{"formula": "monoclinic calcium carbide-II", "xc": "DFT-PBEsol", "mean distance from the Ca site to its 10 nearest neighbours [Å]": 2.753}